Calculated properties

Formula  Symmetry  Functional  Result
PdPt5Bi  P4/mmm  DFT-r2SCAN  DOS at EF with SOC 0.88 per eV per atom
Hf1 Rb3 Sc2 Te6  C2/m  r²SCAN+rVV10  DOS at EF with SOC 0.44 per eV per atom
Hf5 Si4  P6_3/mcm  DFT-r2SCAN  DOS at EF with SOC 0.36 per eV per atom; cohesion energy calculated with SO coupling 6.17 eV atom⁻¹
Au2 P1 Pd8  Immm  DFT-r2SCAN  DOS at EF with SOC 0.40 per eV per atom
Mn1 P1 Pt5  P4/mmm  DFT-r2SCAN  DOS at EF with SOC 0.43 per eV per atom; cohesion energy calculated with SO coupling 5.13 eV atom⁻¹
Mg2TaPt3  P4/mmm  DFT-r2SCAN  DOS at EF with SOC 0.41 per eV per atom; cohesion energy calculated with SO coupling 5.19 eV atom⁻¹
Pd2MnSn  P4/mmm  DFT-r2SCAN  DOS at EF with SOC 0.39 per eV per atom
Au3 Ba1 P1  Cmcm  DFT-r2SCAN  DOS at EF with SOC 0.40 per eV per atom